First-principles data

formula; method; nearest-neighbour distance to Ni at the saddle point for the most facile hop [Å]; Δz from the clean surface's topmost atom, at the saddle point of the hop with the lowest activation energy [Å]; Bader charge at the transition state for the most favourable hop [e]; unsigned Hirshfeld spin moment of the adatom in the transition state for the easiest hop [μ_B]
gallium adatom on nickel (111); RPBE; 2.38; 1.98; 0.33; 0.12
isolated P adatom on the bare NiAl(110) surface; r²SCAN+rVV10; 2.13; 1.63; -1.05; 0.00